First-principles data

Q: What does rev-vdW-DF2 give for the reaction Rh(Me-amd)(CO)2* → Rh(Me-amd)(CO)* + CO* on Rh(111) precovered with 23.5 B per nm² (1.57 nm² cell, Me-amd: N,N'-dimethylacetamidinate) (remark: the layer has a lower arrangement that the search missed; the surface itself rearranges; the search may have missed a lower arrangement of the layer)?
A: The Rh-C bond length in the transition state (breaking bond) is 3.06 Å, the imaginary frequency of the transition state (magnitude, rigid slab) is 52 cm-1, the Q_ads^TS (Bader, net) is -1.93 e and the ZPE correction to the forward barrier is -0.10 eV.

Task: estimate the rev-vdW-DF2 result for surface Rh(CH2CHCH2)(CO)2 splitting into Rh(CH2CHCH2)(CO) and CO, all adsorbed, on Al/Rh-terminated RhAl(110) precovered with 2.0 CH2CHCH2 per nm² (surface cell area 1.01 nm²).
Answer: Rh-C bond length in the transition state (breaking bond) 2.60 Å, imaginary frequency of the transition state (magnitude, rigid slab) 83 cm-1, Q_ads^TS (Bader, net) -0.86 e and ZPE correction to the forward barrier -0.01 eV